Simulation summary

PBE0-D3(BJ)//ωB97X-D3(BJ) run on the gas-phase dissociative electron attachment e⁻ + SnH3(SiMe3) → SnH3⁻ + SiMe3 (remark: not checked against measurements) finished: 0 K thermochemical limit for the reaction = 1.05 eV
PBE0-D3(BJ)//ωB97X-D3(BJ) run on Br-loss channel forming CHF2⁻ in DEA to gaseous CHF2Br (remark: not checked against measurements) finished: 0 K thermochemical limit for the reaction = 2.43 eV
PBE0-D3(BJ)//ωB97X-D3(BJ) run on gas-phase EI fragmentation pathway RuBr2 + e⁻ → RuBr + Br⁺ + 2e⁻ (remark: not checked against measurements; includes a large, rough spin-orbit shift) finished: 0 K thermochemical limit for the reaction = 15.13 eV
ωB97M-V//ωB97X-D3(BJ) run on the gas-phase dissociative electron attachment e⁻ + WCl2Br3 → WClBr3 + Cl⁻ (remark: not checked against measurements) finished: 0 K thermochemical limit for the reaction = -1.02 eV
CCSD(T)//ωB97X-D3(BJ) run on F⁻ + MnF2⁺ ion-pair channel of gas-phase MnF3 under electron impact (remark: not checked against measurements) finished: 0 K thermochemical limit for the reaction = 11.05 eV
r2SCAN-D4//ωB97X-D3(BJ) run on O-loss channel forming ReO2F⁻ in DEA to gaseous ReO3F (remark: not checked against measurements) finished: 0 K thermochemical limit for the reaction = 4.28 eV
ωB97M-V//ωB97X-D3(BJ) run on gas-phase dissociative attachment (e + Ir(PF3) → PF3 + Ir⁻) (remark: not checked against measurements) finished: 0 K thermochemical limit for the reaction = 1.01 eV
PBE0-D3(BJ)//ωB97X-D3(BJ) run on gas-phase reaction e + Si(CF3)Cl2 → CF3⁺ + SiCl2 + 2e (remark: not checked against measurements) finished: 0 K thermochemical limit for the reaction = 10.82 eV
CCSD(T)//ωB97X-D3(BJ) run on gas-phase ion-pair formation e⁻ + GeMe2Cl2 → GeMeCl2⁻ + CH3⁺ + e⁻ (remark: not checked against measurements) finished: 0 K thermochemical limit for the reaction = 10.34 eV
CCSD(T)//ωB97X-D3(BJ) run on dissociative electron attachment to gas-phase CF3CH2CH3 forming C2H5⁻ and CF3, parent molecule: 1,1,1-trifluoropropane (remark: not checked against measurements) finished: 0 K thermochemical limit for the reaction = 4.57 eV
PBE0-D3(BJ)//ωB97X-D3(BJ) run on gas-phase dissociative electron attachment e⁻ + BH2(OEt) → BH(OEt)⁻ + H (remark: not checked against measurements) finished: 0 K thermochemical limit for the reaction = 4.27 eV
PBE0-D3(BJ)//ωB97X-D3(BJ) run on gas-phase dissociative electron attachment e⁻ + FeCpH(CO) → FeCp(CO)⁻ + H (remark: not checked against measurements) finished: 0 K thermochemical limit for the reaction = 1.53 eV
r2SCAN-D4//ωB97X-D3(BJ) run on F⁻ production by DEA to gas-phase CF3COF with CF3CO as the neutral fragment, parent molecule: trifluoroacetyl fluoride (remark: not checked against measurements) finished: 0 K thermochemical limit for the reaction = 1.77 eV
PBE0-D3(BJ)//ωB97X-D3(BJ) run on gas-phase dissociative electron attachment e⁻ + InMe2(iPr) → InMe2⁻ + iPr (remark: not checked against measurements) finished: 0 K thermochemical limit for the reaction = 0.97 eV
ωB97M-V//ωB97X-D3(BJ) run on gas-phase dissociative electron attachment e⁻ + MoCpH2 → MoH2 + Cp⁻ (remark: not checked against measurements) finished: 0 K thermochemical limit for the reaction = 1.71 eV
B2GP-PLYP-D3(BJ)//ωB97X-D3(BJ) run on reaction HfCl4(CO)(g) + e⁻ → HfCl4⁻(g) + CO(g) (remark: not checked against measurements) finished: 0 K thermochemical limit for the reaction = -0.78 eV
r2SCAN-D4//ωB97X-D3(BJ) run on gas-phase dissociative ionization e⁻ + BHEt → BH + C2H5⁺ + 2 e⁻ (remark: not checked against measurements) finished: 0 K thermochemical limit for the reaction = 12.01 eV
PBE0-D3(BJ)//ωB97X-D3(BJ) run on gas-phase dissociative ionization e⁻ + InCl2(NEtMe) → InCl2⁺ + NEtMe + 2 e⁻ (remark: not checked against measurements) finished: 0 K thermochemical limit for the reaction = 10.34 eV
r2SCAN-D4//ωB97X-D3(BJ) run on the gas-phase dissociative ionization e⁻ + TaF5(SMe2) → TaF5⁺ + Me2S + 2 e⁻ (remark: not checked against measurements) finished: 0 K thermochemical limit for the reaction = 14.32 eV
r2SCAN-D4//ωB97X-D3(BJ) run on the gas-phase dissociative ionization e⁻ + CO(OH)2 → HOCO2⁺ (rearranged) + H + 2 e⁻, parent molecule: carbonic acid (remark: a structure keeps a stray imaginary mode) finished: 0 K thermochemical limit for the reaction = 15.99 eV
PBE0-D3(BJ)//ωB97X-D3(BJ) run on the gas-phase dissociative ionization e⁻ + SiCl4 → SiCl3 + Cl⁺ + 2 e⁻ (remark: not checked against measurements) finished: 0 K thermochemical limit for the reaction = 17.52 eV
B2GP-PLYP-D3(BJ)//ωB97X-D3(BJ) run on the gas-phase dissociative ionization e⁻ + Sn(OH)(OiPr) → Sn(OH) + OiPr⁺ (rearranged) + 2 e⁻ (remark: not checked against measurements) finished: 0 K thermochemical limit for the reaction = 9.27 eV
PBE0-D3(BJ)//ωB97X-D3(BJ) run on gas-phase DEA channel AlF3(py) + e⁻ → F⁻ + AlF2(py), py: pyridine (remark: not checked against measurements) finished: 0 K thermochemical limit for the reaction = 3.65 eV
ωB97M-V//ωB97X-D3(BJ) run on gas-phase EI fragmentation FeBr2(CO)4 + e⁻ → [FeBr(CO)4]⁺ + Br + 2e⁻ (remark: not checked against measurements; a ground state's spin is unsure) finished: 0 K thermochemical limit for the reaction = 10.13 eV
B2GP-PLYP-D3(BJ)//ωB97X-D3(BJ) run on gas-phase dissociative ionization e⁻ + SiMe3(NEtMe) → SiMe3 + NEtMe⁺ (rearranged) + 2 e⁻ (remark: not checked against measurements) finished: 0 K thermochemical limit for the reaction = 9.18 eV
ωB97M-V//ωB97X-D3(BJ) run on gas-phase EI fragmentation CHCl + e⁻ → [CH]⁺ + Cl + 2e⁻ (remark: a ground state's spin is unsure) finished: 0 K thermochemical limit for the reaction = 14.77 eV
B2GP-PLYP-D3(BJ)//ωB97X-D3(BJ) run on gas-phase dissociative electron attachment e⁻ + GeMe3(OSiH3) → GeMe2(OSiH3)⁻ + CH3 (remark: not checked against measurements) finished: 0 K thermochemical limit for the reaction = 1.63 eV
PBE0-D3(BJ)//ωB97X-D3(BJ) run on gas-phase reaction e + IrCl(OH) → OH⁺ + IrCl + 2e (remark: not checked against measurements) finished: 0 K thermochemical limit for the reaction = 16.76 eV
ωB97M-V//ωB97X-D3(BJ) run on gas-phase ion-pair formation e⁻ + Hhfac → CF3C(O)CHC(CF2)OH⁺ + F⁻ + e⁻, parent molecule: hexafluoroacetylacetone (enol) (remark: not checked against measurements) finished: 0 K thermochemical limit for the reaction = 10.01 eV
r2SCAN-D4//ωB97X-D3(BJ) run on Br-loss channel forming SiHClI⁻ in DEA to gaseous SiHClBrI (remark: not checked against measurements) finished: 0 K thermochemical limit for the reaction = 1.38 eV
ωB97M-V//ωB97X-D3(BJ) run on gas-phase ion-pair formation e⁻ + SbMe2(NHMe) → SbMe(NHMe)⁺ + CH3⁻ + e⁻ (remark: not checked against measurements) finished: 0 K thermochemical limit for the reaction = 8.97 eV
B2GP-PLYP-D3(BJ)//ωB97X-D3(BJ) run on gas-phase dissociative electron attachment e⁻ + AlMe(AsH3) → Al(AsH3)⁻ + CH3 (remark: not checked against measurements) finished: 0 K thermochemical limit for the reaction = 2.41 eV